Computed values

* ZrSc5AlAs2 (space group Amm2, no. 38): r²SCAN+SOC density of states within about 0.2 eV of the Fermi level 1.047 states/eV per atom
* BaRh3Zn2 (space group P6/mmm, no. 191), -3.6% biaxial strain in the (0001) plane, other dimensions held: r²SCAN+SOC (remark: doubtful: the average over energy may be far from the value at the Fermi level itself, and can even change the other way) density of states within about 0.2 eV of the Fermi level 0.875 states/eV per atom
* LaLi2Au3 (space group P4/mmm): LDA density of states within about 0.2 eV of the Fermi level 0.529 states/eV per atom
* In2Te (space group Cmcm, no. 63): HSE06 density of states within about 0.2 eV of the Fermi level 0.285 states/eV per atom
* CrV2WN4 (space group P-6m2, no. 187), -1.5% uniaxial strain along [0001]: optB88-vdW density of states within about 0.2 eV of the Fermi level 0.555 states/eV per atom
* TiSTe (space group P3m1, no. 156): HSE03 density of states within about 0.2 eV of the Fermi level 0.278 states/eV per atom
* AgRu7 (space group Fm-3m), on the lattice of AgAl7: optB86b-vdW density of states within about 0.2 eV of the Fermi level 1.668 states/eV per atom
* Ru2RhAgAl6 (space group Amm2, no. 38): PBEsol density of states within about 0.2 eV of the Fermi level 0.308 states/eV per atom
* Ti2Nb2IrCu (space group P4/mmm, no. 123), on the lattice of Zr2Ti2IrCu: r²SCAN-L density of states within about 0.2 eV of the Fermi level 1.142 states/eV per atom
* TaNbRu2Cu4 (space group Pmm2, no. 25), +2% uniaxial strain along [001]: MVS density of states within about 0.2 eV of the Fermi level 0.666 states/eV per atom
* SrAu4Sb4 (space group I4/m, no. 87): GAM density of states within about 0.2 eV of the Fermi level 0.302 states/eV per atom
* Cu3In (space group Pmmn, no. 59): PBEsol density of states within about 0.2 eV of the Fermi level 0.336 states/eV per atom
* Ir3Te4 (space group R-3m): PBEsol density of states within about 0.2 eV of the Fermi level 0.841 states/eV per atom
* TaCoGe2 (space group P4/nmm), on the lattice of HfCoGe2: PBEsol density of states within about 0.2 eV of the Fermi level 0.582 states/eV per atom, shear modulus (Hill average) 81.71 GPa, Young's modulus (Hill average) 203.6 GPa, elastic constant C11 222.6 GPa, elastic constant C12 90.64 GPa, elastic constant C13 91.08 GPa
* Pd6Ga (space group R-3): r2SCAN density of states within about 0.2 eV of the Fermi level 0.847 states/eV per atom
* YbPt3B2 (space group P6/mmm, no. 191): r²SCAN-L density of states within about 0.2 eV of the Fermi level 0.290 states/eV per atom
* CuSn6Sb2 (space group P-62m, no. 189), on the lattice of CuIn6Sb2: SG4 (remark: doubtful) density of states within about 0.2 eV of the Fermi level 0.449 states/eV per atom
* Ta2GaC MAX phase, -2% biaxial strain in the (0001) plane: r2SCAN density of states within about 0.2 eV of the Fermi level 0.322 states/eV per atom, energy relative to the unstrained cell 11.60 meV/atom, mean in-plane stress, positive in tension -7.279 GPa
* AuZnBi (space group Cmcm): OFR2 density of states within about 0.2 eV of the Fermi level 0.314 states/eV per atom
* ReAu3Cu (space group C2/c): N12 density of states within about 0.2 eV of the Fermi level 0.934 states/eV per atom, spin polarisation near the Fermi level -6.59 %, largest spin moment on one atom 0.746 μB
* MAX-phase Zr2InN: LDA density of states within about 0.2 eV of the Fermi level 0.419 states/eV per atom
* V4Re5 (space group I4/mmm): GAM density of states within about 0.2 eV of the Fermi level 0.609 states/eV per atom
* TiNb6Au (space group Amm2, no. 38): PBEsol density of states within about 0.2 eV of the Fermi level 0.879 states/eV per atom
* MoWFe2As4 (space group Pm, no. 6): PBEsol density of states within about 0.2 eV of the Fermi level 0.568 states/eV per atom, spin polarisation near the Fermi level -53.44 %, largest spin moment on one atom 1.864 μB